According to HSE06, a tungsten-on-niobium substitution in IrNb (space group No. 123) (12.5% W doping) has a DOS near EF (about ±0.4 eV) of 0.488 states/eV per atom.
At the r2SCAN level, La2Pt3Si4V (space group No. 115) shows a DOS near EF (about ±0.4 eV) of 0.467 states/eV per atom, a spin polarization near EF of 6.94 % and a largest local magnetic moment (spin contribution) of 2.067 Bohr magnetons.
At the HISS level, a lead-on-silver substitution in Ag2Au10La (space group No. 2) (sublattice concentration 1/4) shows a DOS near EF (about ±0.4 eV) of 0.275 states/eV per atom.
According to PBEsol, neutral germanium on the tungsten site (next to 3 Ge and 7 Si) in GeMo2Si9W3 (space group No. 42) (45-atom supercell) has a DOS near EF (about ±0.4 eV) of 0.209 states/eV per atom.
According to HSE06, a phosphorus-on-carbon substitution (site 1 of 3) in C3Ge3Si5Sn (space group No. 25) (sublattice concentration 1/12) has a DOS near EF (about ±0.4 eV) of 0.076 states/eV per atom.
At the HSE06 level, neutral copper on the nickel site in Cu7Ni2 (space group No. 189) (27-atom supercell) shows a DOS near EF (about ±0.4 eV) of 0.302 states/eV per atom.
At the PBEsol level, FeGa2Ta6 (space group No. 189) shows a DOS near EF (about ±0.4 eV) of 0.632 states/eV per atom.
At the HSE12 level, Cu4PdSb3Sr2 (space group No. 115) shows a DOS near EF (about ±0.4 eV) of 0.212 states/eV per atom.
At the BEEF-vdW level, N3Ta2V2 (space group No. 69) shows a DOS near EF (about ±0.4 eV) of 0.583 states/eV per atom.
According to r2SCAN+SOC, V substituting for Ti (8-fold site) in Ti5Ge3 (space group P63/mcm) (1 in 20) has a DOS near EF (about ±0.4 eV) of 0.673 states/eV per atom.
At the PBEsol level, Zn substituting for Cu in Pd5Cu2Sb (space group Fmmm) (1 in 8) shows a DOS near EF (about ±0.4 eV) of 0.508 states/eV per atom.
At the rVV10 level, a neutral vacancy on the calcium sublattice (8-fold site) in Br2Ca3Cu2O4 (space group No. 139) (33-atom supercell) shows a DOS near EF (about ±0.4 eV) of 0.274 states/eV per atom.
At the r2SCAN+SOC level, Hf substituting for Ta in TaRh (space group P4/nmm) (1 in 16) shows a DOS near EF (about ±0.4 eV) of 0.841 states/eV per atom.
According to HSE06, AuInBi (space group C2/m) has a DOS near EF (about ±0.4 eV) of 0.328 states/eV per atom.
According to HSE06, a neutral vacancy on the nitrogen sublattice in N2SSnY4 (space group No. 187) (32-atom supercell) has a DOS near EF (about ±0.4 eV) of 0.338 states/eV per atom.
At the r2SCAN level, InMoNb14 (space group No. 123) shows a DOS near EF (about ±0.4 eV) of 1.037 states/eV per atom.